DFT results

Task: estimate the DFT-r2SCAN result for LaPd<sub>2</sub>Au<sub>10</sub> (Fmmm, #69).
Answer: absorption cross section per unit volume of a small sphere in water from 400 to 700 nm 19 μm²/μm³ and absorption cross section per unit volume of a small sphere in water from 700 to 1350 nm 5.0 μm²/μm³

Task: estimate the DFT-r2SCAN result for Sr2Cu3ZnGa4 (P-4m2).
Answer: absorption cross section per unit volume of a small sphere in water from 400 to 700 nm 28 μm²/μm³ and absorption cross section per unit volume of a small sphere in water from 700 to 1350 nm 4.3 μm²/μm³

Task: estimate the DFT-r2SCAN result for Sc2NbAlB8 (P6/mmm).
Answer: absorption cross section per unit volume of a small sphere in water from 400 to 700 nm 16 μm²/μm³ and absorption cross section per unit volume of a small sphere in water from 700 to 1350 nm 4.9 μm²/μm³

Q: What does DFT-r2SCAN give for Rh<sub>3</sub>B<sub>2</sub> (Fdd2, #43)?
A: The absorption cross section per unit volume of a small sphere in water from 400 to 700 nm is 18 μm²/μm³ and the absorption cross section per unit volume of a small sphere in water from 700 to 1350 nm is 5.7 μm²/μm³.

Q: What does DFT-r2SCAN give for HfAlSi (Cmcm, #63)?
A: The absorption cross section per unit volume of a small sphere in water from 400 to 700 nm is 9.7 μm²/μm³ and the absorption cross section per unit volume of a small sphere in water from 700 to 1350 nm is 6.2 μm²/μm³.

Q: What does DFT-r2SCAN give for Hf<sub>3</sub>MoZn<sub>2</sub> (Cmmm, #65)?
A: The absorption cross section per unit volume of a small sphere in water from 400 to 700 nm is 11 μm²/μm³ and the absorption cross section per unit volume of a small sphere in water from 700 to 1350 nm is 5.5 μm²/μm³.

Task: estimate the DFT-r2SCAN result for IrPtGe<sub>2</sub> (Pmc2<sub>1</sub>, #26).
Answer: absorption cross section per unit volume of a small sphere in water from 400 to 700 nm 9.6 μm²/μm³ and absorption cross section per unit volume of a small sphere in water from 700 to 1350 nm 3.8 μm²/μm³

Task: estimate the DFT-r2SCAN result for V<sub>2</sub>WCr (F-43m, #216).
Answer: absorption cross section per unit volume of a small sphere in water from 400 to 700 nm 10 μm²/μm³ and absorption cross section per unit volume of a small sphere in water from 700 to 1350 nm 4.6 μm²/μm³

Q: What does DFT-r2SCAN give for Nb<sub>4</sub>ZnInC<sub>2</sub> (P-6m2, #187)?
A: The absorption cross section per unit volume of a small sphere in water from 400 to 700 nm is 12 μm²/μm³ and the absorption cross section per unit volume of a small sphere in water from 700 to 1350 nm is 5.0 μm²/μm³.

Task: estimate the DFT-r2SCAN result for Pt<sub>2</sub>InSb (P-6m2, #187).
Answer: absorption cross section per unit volume of a small sphere in water from 400 to 700 nm 17 μm²/μm³ and absorption cross section per unit volume of a small sphere in water from 700 to 1350 nm 6.6 μm²/μm³

Q: What does DFT-r2SCAN give for Ti<sub>4</sub>TaAl<sub>3</sub> (P4/mmm, #123)?
A: The absorption cross section per unit volume of a small sphere in water from 400 to 700 nm is 14 μm²/μm³ and the absorption cross section per unit volume of a small sphere in water from 700 to 1350 nm is 4.2 μm²/μm³.

Q: What does r2SCAN+rVV10 give for Y<sub>4</sub>AuPTe<sub>2</sub> (P2/m, #10)?
A: The absorption cross section per unit volume of a small sphere in water from 400 to 700 nm is 13 μm²/μm³ and the absorption cross section per unit volume of a small sphere in water from 700 to 1350 nm is 15 μm²/μm³.

Q: What does DFT-r2SCAN give for CaNi<sub>12</sub>B<sub>6</sub> (R-3m, #166)?
A: The absorption cross section per unit volume of a small sphere in water from 400 to 700 nm is 20 μm²/μm³ and the absorption cross section per unit volume of a small sphere in water from 700 to 1350 nm is 5.2 μm²/μm³.

Q: What does r2SCAN+rVV10 give for Ti<sub>2</sub>IrTe<sub>6</sub> (C2/m, #12)?
A: The absorption cross section per unit volume of a small sphere in water from 400 to 700 nm is 11 μm²/μm³ and the absorption cross section per unit volume of a small sphere in water from 700 to 1350 nm is 4.1 μm²/μm³.

Task: estimate the DFT-r2SCAN result for MgNi<sub>3</sub>Ga<sub>2</sub> (P6<sub>3</sub>/mmc, #194).
Answer: absorption cross section per unit volume of a small sphere in water from 400 to 700 nm 22 μm²/μm³ and absorption cross section per unit volume of a small sphere in water from 700 to 1350 nm 5.2 μm²/μm³

Task: estimate the r2SCAN+rVV10 result for Y<sub>4</sub>Te<sub>3</sub> (I-43d, #220).
Answer: absorption cross section per unit volume of a small sphere in water from 400 to 700 nm 28 μm²/μm³ and absorption cross section per unit volume of a small sphere in water from 700 to 1350 nm 6.4 μm²/μm³

Q: What does DFT-r2SCAN give for Hf<sub>2</sub>ZrRu (P4/mmm, #123)?
A: The absorption cross section per unit volume of a small sphere in water from 400 to 700 nm is 13 μm²/μm³ and the absorption cross section per unit volume of a small sphere in water from 700 to 1350 nm is 5.3 μm²/μm³.

Task: estimate the r2SCAN+rVV10 result for rock-salt TmSb.
Answer: absorption cross section per unit volume of a small sphere in water from 400 to 700 nm 12 μm²/μm³ and absorption cross section per unit volume of a small sphere in water from 700 to 1350 nm 4.2 μm²/μm³

Task: estimate the DFT-r2SCAN result for Sr2Pt4SnSi3 (P-4m2).
Answer: absorption cross section per unit volume of a small sphere in water from 400 to 700 nm 29 μm²/μm³ and absorption cross section per unit volume of a small sphere in water from 700 to 1350 nm 5.0 μm²/μm³

Task: estimate the DFT-r2SCAN result for ZrMn<sub>2</sub>Al<sub>5</sub> (I4/mmm, #139).
Answer: absorption cross section per unit volume of a small sphere in water from 400 to 700 nm 12 μm²/μm³ and absorption cross section per unit volume of a small sphere in water from 700 to 1350 nm 4.3 μm²/μm³

Task: estimate the DFT-r2SCAN result for Sc<sub>2</sub>Pd<sub>3</sub>Si<sub>4</sub> (Cmce, #64).
Answer: absorption cross section per unit volume of a small sphere in water from 400 to 700 nm 16 μm²/μm³ and absorption cross section per unit volume of a small sphere in water from 700 to 1350 nm 5.1 μm²/μm³

Q: What does DFT-r2SCAN give for Mg8AuZn2 (Immm)?
A: The absorption cross section per unit volume of a small sphere in water from 400 to 700 nm is 8.1 μm²/μm³ and the absorption cross section per unit volume of a small sphere in water from 700 to 1350 nm is 3.6 μm²/μm³.

Task: estimate the r2SCAN+rVV10 result for Ba<sub>2</sub>GaN (Pnma, #62).
Answer: absorption cross section per unit volume of a small sphere in water from 400 to 700 nm 20 μm²/μm³ and absorption cross section per unit volume of a small sphere in water from 700 to 1350 nm 16 μm²/μm³

Task: estimate the DFT-r2SCAN result for Chevrel phase CaMo<sub>6</sub>Se<sub>8</sub>.
Answer: absorption cross section per unit volume of a small sphere in water from 400 to 700 nm 6.4 μm²/μm³ and absorption cross section per unit volume of a small sphere in water from 700 to 1350 nm 2.0 μm²/μm³

Q: What does DFT-r2SCAN give for V (Pm-3n)?
A: The absorption cross section per unit volume of a small sphere in water from 400 to 700 nm is 11 μm²/μm³ and the absorption cross section per unit volume of a small sphere in water from 700 to 1350 nm is 3.4 μm²/μm³.

Task: estimate the DFT-r2SCAN result for Ca<sub>2</sub>Ag<sub>5</sub>Au<sub>4</sub> (Fmmm, #69).
Answer: absorption cross section per unit volume of a small sphere in water from 400 to 700 nm 36 μm²/μm³ and absorption cross section per unit volume of a small sphere in water from 700 to 1350 nm 4.9 μm²/μm³

Q: What does DFT-r2SCAN give for Mg<sub>5</sub>Pd<sub>4</sub>In (P4/mmm, #123)?
A: The absorption cross section per unit volume of a small sphere in water from 400 to 700 nm is 20 μm²/μm³ and the absorption cross section per unit volume of a small sphere in water from 700 to 1350 nm is 2.8 μm²/μm³.

Q: What does DFT-r2SCAN give for UPb<sub>3</sub> (Pm-3m, #221)?
A: The absorption cross section per unit volume of a small sphere in water from 400 to 700 nm is 14 μm²/μm³ and the absorption cross section per unit volume of a small sphere in water from 700 to 1350 nm is 3.2 μm²/μm³.

Q: What does DFT-r2SCAN give for SrMgNi<sub>2</sub>In<sub>4</sub> (Amm2, #38)?
A: The absorption cross section per unit volume of a small sphere in water from 400 to 700 nm is 15 μm²/μm³ and the absorption cross section per unit volume of a small sphere in water from 700 to 1350 nm is 5.6 μm²/μm³.

Task: estimate the DFT-r2SCAN result for MgCu<sub>6</sub>Al<sub>6</sub> (Immm, #71).
Answer: absorption cross section per unit volume of a small sphere in water from 400 to 700 nm 10 μm²/μm³ and absorption cross section per unit volume of a small sphere in water from 700 to 1350 nm 3.5 μm²/μm³

Q: What does DFT-r2SCAN give for CaMg<sub>2</sub>Al<sub>9</sub> (R-3m, #166)?
A: The absorption cross section per unit volume of a small sphere in water from 400 to 700 nm is 7.1 μm²/μm³ and the absorption cross section per unit volume of a small sphere in water from 700 to 1350 nm is 2.0 μm²/μm³.

Task: estimate the DFT-r2SCAN result for MgGaSn (I4mm).
Answer: absorption cross section per unit volume of a small sphere in water from 400 to 700 nm 4.2 μm²/μm³ and absorption cross section per unit volume of a small sphere in water from 700 to 1350 nm 1.8 μm²/μm³